Formula & Symmetry & Case & Functional & Remark & Formation energy [eV] \\
\hline
KLaGeS4 & P21 & neutral S vacancy (site 4 of 4), 28-atom cell, from the pure elements & GGA-PBEsol & - & 1.73 \\
Ga8S4SeTe3 & P1, No. 1 & neutral tellurium self-interstitial, 32-atom supercell, referenced to the pure elements & r2SCAN+D3(BJ) & doubtful: it includes the strain energy of another functional's geometry & 1.94 \\
intermetallic V6WMo & Amm2, No. 38 & neutral hydrogen interstitial defect, 32-atom supercell, referenced to the pure elements & r2SCAN+SOC & doubtful: it includes the strain energy of another functional's geometry & -0.23 \\
BrLuS & Pmmn, No. 59 & neutral hydrogen interstitial defect, 24-atom supercell, referenced to the pure elements & PET-OMat-S+D3(BJ) (machine-learned potential) & - & 1.56 \\
zirconium titanium chromium nitride (Zr2Ti2CrN5) & R3m, No. 160 & neutral titanium on the zirconium site (site 2 of 2), 40-atom supercell, referenced to the pure elements & BEEF-vdW & doubtful: it includes the strain energy of another functional's geometry & -0.06 \\
SnGeSSe & Pm & neutral Sn vacancy (site 3 of 4), 32-atom cell, from the pure elements & HSE & doubtful: it includes the strain energy of another functional's geometry & 2.43 \\
In2AsSb & Pm & neutral In vacancy (site 6 of 6), 24-atom cell, from the pure elements & PBEsol+D3(BJ) & doubtful: it includes the strain energy of another functional's geometry & 2.95 \\
strontium magnesium antimonide (Sr2Mg2Sb3) & P-1, No. 2 & neutral strontium monovacancy (11-fold site), 28-atom supercell, referenced to the pure elements & r²SCAN & - & 4.30 \\
intermetallic NbVAl6 & P4/mmm, No. 123 & neutral aluminum monovacancy (next to 8 Al and 4 V), 32-atom supercell, referenced to the pure elements & r2SCAN+SOC & - & 2.37 \\
Pt5S5Se3Te2 & P3m1, No. 156 & neutral platinum on the selenium site (site 2 of 3), 45-atom supercell, referenced to the pure elements & HSE06+D3(BJ) & doubtful: it includes the strain energy of another functional's geometry & 1.41 \\
palladium copper selenide (Pd5CuSe8) & I-4m2, No. 119 & neutral palladium monovacancy (6-fold site), 28-atom supercell, referenced to the pure elements & BEEF-vdW & doubtful: it includes the strain energy of another functional's geometry & 1.36 \\
Zr2PdZn2 & P4/mbm & neutral Zr-on-Zn antisite, 30-atom cell, from the pure elements & GGA-PBEsol & - & 1.25 \\
PbCdS2 & P1 & neutral Pb vacancy (site 3 of 3), 24-atom cell, from the pure elements & PET-OMat-S (machine-learned potential) & - & 1.98 \\
intermetallic CaCu2Zn2 & I4/mmm, No. 139 & neutral copper self-interstitial, 25-atom supercell, referenced to the pure elements & LDA & doubtful: it includes the strain energy of another functional's geometry & 0.70 \\
zirconium gallium silicide (Zr4GaSi) & I422, No. 97 & neutral silicon monovacancy, 24-atom supercell, referenced to the pure elements & r2SCAN+D3(BJ) & - & 3.79 \\
tantalum molybdenum carbide (TaMoC2) & P-6, No. 174 & neutral molybdenum monovacancy (3-fold site), 36-atom supercell, referenced to the pure elements & GGA-PBEsol & - & 4.28 \\
Ti2MoAl & P4/mmm & neutral Ti vacancy, 32-atom cell, from the pure elements & MACE-MPA-0 (machine-learned potential) & - & 3.06 \\
intermetallic Mg3Au2Zn2 & Cmmm, No. 65 & neutral gold monovacancy, 28-atom supercell, referenced to the pure elements & MS1 & doubtful: it includes the strain energy of another functional's geometry & 1.77 \\
intermetallic Hf2Zr2Co2In5 & P2/m, No. 10 & neutral zirconium monovacancy, 33-atom supercell, referenced to the pure elements & GGA-PBEsol & - & 2.58 \\
intermetallic Hf2Pt2InBi & I-42d, No. 122 & neutral bismuth on the hafnium site, 24-atom supercell, referenced to the pure elements & HSE & doubtful: it includes the strain energy of another functional's geometry & 2.79 \\
C2Si7Sn & Cm, No. 8 & neutral silicon monovacancy (site 4 of 7), 30-atom supercell, referenced to the pure elements & r²SCAN & doubtful: a missing or small moment may come from starting with too little spin, or none & 3.74 \\
B-Ta2O5 & C2/c & neutral H interstitial, 28-atom cell, Ta-rich & GGA-PBEsol & - & 0.79 \\
Sc6PtBi2 & P31m & neutral Pt-on-Bi antisite, 27-atom cell, from the pure elements & MS-PBEl & doubtful: it includes the strain energy of another functional's geometry & -0.54 \\
titanium vanadium nitride (TiV2N) & P4/nmm, No. 129 & neutral vanadium on the titanium site, 32-atom supercell, referenced to the pure elements & LDA & doubtful: it includes the strain energy of another functional's geometry & 1.35 \\
hafnium tantalum vanadium germanide (HfTaV2Ge2) & P4mm, No. 99 & neutral tantalum monovacancy, 24-atom supercell, referenced to the pure elements & r2SCAN+SOC & doubtful: it includes the strain energy of another functional's geometry & 2.76 \\
copper(II) tetracyanidoborate (CuB2C8N8) & - & neutral carbon monovacancy (site 1 of 3) in a sheet, 19-atom supercell, referenced to the pure elements & GGA-PBEsol & - & 2.41 \\
sodium titanium chloride (NaTi2Cl6) & P-31m, No. 162 & neutral oxygen interstitial defect, 27-atom supercell, referenced to the pure elements & GGA-PBEsol & doubtful & -2.93 \\
Ca3NTe & Pm-3m, No. 221 & neutral calcium monovacancy, 40-atom supercell, referenced to the pure elements & r2SCAN-L & doubtful: it includes the strain energy of another functional's geometry & -0.37 \\
CuSe4Ta4Te4 & F-43m, No. 216 & neutral selenium on the tellurium site, 52-atom supercell, referenced to the pure elements & TM & doubtful: it includes the strain energy of another functional's geometry & -0.22 \\
YScGa & P4/nmm & neutral Ga-on-Sc antisite, 24-atom cell, from the pure elements & r2SCAN+SOC & - & -0.28 \\
barium magnesium silver germanide (BaMg2AgGe) & I4mm, No. 107 & neutral germanium on the silver site, 25-atom supercell, referenced to the pure elements & vdW-DF3-opt2 & doubtful: it includes the strain energy of another functional's geometry & -0.66 \\
MgZr3C2 & P63/mmc & neutral Mg vacancy, 36-atom cell, from the pure elements & r²SCAN & - & 1.83 \\